Calculations on the (100) facet of GaCuSrSi₂ (I-4m2, No. 119) (d_slab = 8.5 Å) with mBEEF (remark: doubtful: it includes the strain energy of another functional's geometry) yield a surface formation energy of 0.8 J/m2.